At the LAK on r2SCAN geometries level, an O atom (bonded to 2 In, 1 Ga and 1 Zn; 2.89 Å from the defect) at an O vacancy (charge +2; the missing O was bonded to 3 In and 1 Zn; nearest metals In at 2.3 Å, In at 2.3 Å, Zn at 2.5 Å, In at 2.5 Å and Ga at 3.4 Å) in a-InGaZnO (In:Ga:Zn = 3:2:1) (remark: such values missed their lab check; a learned potential made the glass; includes a lasting rearrangement of the glass) shows a quadrupole coupling C_Q of ¹⁷O of 2.91 MHz.
According to RPBE, one Co adatom on 0.25 ML I/Pt(111) (remark: not checked against measurements; the adatom is metastable, as it's lower once it enters or rearranges the surface; it may sink or react before it hops; the added element's arrangement is assumed) has a hopping diffusion barrier in the easiest direction of 0.439 eV.
At the rev-vdW-DF2 level, adsorbed SiH₃CH₃ on Si-terminated Mo₅Si₃(110) (remark: this method missed its lab check; some starts fell apart, so it may be short-lived) shows an adsorption energy (negative if bound) of -1.25 eV and a formation energy (against CH4(g), SiH4(g) and H2(g)) of -1.01 eV.
At the optB88-vdW//rev-vdW-DF2 level, the reaction Ru(chd)* → Ru(cyclo[CH2CHCHCHCHCH])* + H* on Ru(10-15) precovered with 13.3 O per nm² (1.35 nm² cell, chd: 1,3-cyclohexadiene) (remark: the same calculation in rev-vdW-DF2 missed its lab check on clean surfaces' barriers; the barrier may be too high, as the path starts above the reactants' lowest state; the search may have missed a lower arrangement of the layer; the barrier may be too low, as DFT didn't follow the whole path; it binds differently on the clean surface) shows an energy of the transition state less that on the clean surface, both relative to the gas of 1.86 eV.
According to HSE06, a defect pair of a Ge vacancy and an interstitial H atom in Ge (at the measured lattice, charge -2, spin 1/2, about Cs symmetry, nucleus: H with 1 Ge at 1.55 Å, part of the defect, 2.64 Å from the atom with the most spin) (remark: probably depends on the cell's size; sensitive to the k-mesh) has an isotropic ¹H hyperfine coupling a of -0.96 MHz, an axial ¹H hyperfine coupling b (A∥ = a + 2b) of -1.58 MHz and a net spin on the atom (in its Voronoi cell) of 0.027 electrons.
At the HSE06 ΔSCF on r2SCAN+rVV10 geometries level, a C atom (bonded to H, 2 C and Ru, and to Cu of the surface; one of 2 alike) of intact adsorbed Ru(EtCp)2 on Cu₂O(111) (clean surface) (coverage 0.81 per nm²) (remark: its lab check passed, but had no case like this; another termination may be more stable; the surface is metastable, as it has a lower form) shows a core-level C 1s binding energy (from the vacuum level of the adsorbate-free surface, calibrated to one measured line) of 290.33 eV.
At the B3LYP-D4/C-PCM with 12 explicit outer waters level, aqueous [Ru(C2H3O2)(OH)3(H2O)2] (octahedral, triplet, ligand bound by 1 carboxyl O; ligand, in any protonation state: acetate) shows a mean bond length from Ru to the ligand's carboxyl O of 2.065 Å, a mean bond length from Ru to hydroxide of 1.929 Å, a mean bond length from Ru to water of 2.106 Å, a number of hydrogen bonds donated to the outer waters of 5 and a number of hydrogen bonds accepted from the outer waters of 6.
At the r2SCAN-D4//ωB97X-D3(BJ) level, the reactant complex of the gas-phase protolysis WHCp2(OH) + H2O → WCp2(OH)2 + H2 (singlet) (remark: not checked against measurements) shows an enthalpy at 298 K relative to the separated reactants of -42.2 kJ/mol.
According to r2SCAN+rVV10, the reaction C=C + HCl → C(Cl)-CH of one molecule with one C=C bond in hydrogenated a-C containing 36 atom % H (C₉₆H₅₄ supercell) (at one 1.34 Å bond picked for a low transition state, with the attacked C bonded to 3 C, and the double bond's other C to 1 H and 2 C at angles of 119° and 126° to the bond) (remark: the glass is a bond-switching model) has a calculated gap of the cell at Γ (before the molecule comes) of 2.74 eV, a calculated gap of the cell at Γ (with the molecule beside it, before it reacts) of 2.64 eV, a calculated gap of the cell at Γ (at the transition state) of 0.69 eV and a calculated gap of the cell at Γ (in the product) of 2.77 eV.
According to r2SCAN, Na diffusing by the vacancy mechanism in PtAl₂ [Fm-3m, #225] (on Al's site, paired with a vacancy of Al) has a Bader charge of Na (at the transition state) of 0.78 e, a magnetic moment of Na (at the transition state) of 0 μB, a relaxation volume (at the transition state) of 2.7 Å³, a shortest Na-Pt distance (at the transition state) of 2.64 Å and a shortest Na-Al distance (at the transition state) of 3.03 Å.
At the r2SCAN ΔSCF level, an In atom (neighbours O at 2.06, 2.09, 2.09, 2.09 and 2.28 Å; nearest metal In at 3.25 Å; 2.26 Å from the defect) at an O vacancy (charge +2; the missing O was bonded to 3 In and 1 Zn; nearest metals In at 2.3 Å, In at 2.3 Å, In at 2.6 Å, Zn at 2.7 Å and In at 3.3 Å) in amorphous ternary oxide containing indium and zinc in a mole ratio of 2 to 1 (remark: not checked against measurements; a learned potential made the glass; includes a lasting rearrangement of the glass; without the cell's charged background, about 0.2 eV higher per unit of positive charge) shows a core-level In 3d binding-energy shift (relative to its element's mean in the defect-free film) of 0.07 eV.
At the LAK with a full core hole on r2SCAN geometries level, an O atom (neighbours Ga at 1.80 Å (which has 4 O), Zn at 1.91 Å (4 O), In at 2.39 Å (5 O)) in a-InGaZnO (In:Ga:Zn = 1:4:1) (defect-free, quenched sample 8, 1 eV broadening, energy scale calibrated to ZnO's measured peak) (remark: such values missed their lab check; a learned potential made the glass) shows a peak energy of the O K-edge absorption (5th of 5 peaks) of 545.4 eV.
According to DD-r2SCAN, a defect pair of O-site N and Sn-site Ta in tetragonal rutile SnO₂ (in its lowest form at each charge) (remark: the pair may not be bound; its two charges lie on unlike sites or axes; not checked against measurements) has a transition level above valence band (+1/0) of 2.20 eV, a pressure coefficient of the transition level's height above the valence band (+1/0) of -6 meV/GPa and a pressure coefficient of the transition level's depth below the conduction band (+1/0) of 60 meV/GPa.
According to RPBE//rev-vdW-DF2, CH₃F* → CH₃* + F* on Hf/N-terminated HfN(100) (remark: not checked against measurements) has a reaction energy (each species adsorbed separately) of -3.31 eV.
According to binary-encounter-Bethe (BEB) theory on Hartree-Fock orbitals with an ωB97M-V threshold, gaseous LaCl3(NMe3) (name: trichloro(trimethylamine)lanthanum) (remark: not checked against measurements) has an electron-impact ionization rate coefficient (Maxwellian electrons, kT = 2 eV) of 4.3e-16 m³/s, an electron-impact ionization rate coefficient (Maxwellian electrons, kT = 3 eV) of 4.2e-15 m³/s, an electron-impact ionization rate coefficient (Maxwellian electrons, kT = 5 eV) of 3e-14 m³/s and an electron-impact ionization rate coefficient (Maxwellian electrons, kT = 10 eV) of 1.6e-13 m³/s.
At the r2SCAN level, a defect pair of Si-site Be and C-site S in 4H-SiC (in its lowest form at each charge) (remark: not checked against measurements) shows a relaxation volume (charge 0) of 6.8 Å³, a slope of the formation energy with tensile biaxial strain in the (001) plane (charge 0) of -174 meV/%, a slope of the formation energy with tensile strain under uniaxial stress along [100] (charge 0, minimum over orientations) of -75 meV/% and a slope of the formation energy with tensile strain under uniaxial stress along [100] (charge 0, maximum over orientations) of -67 meV/%.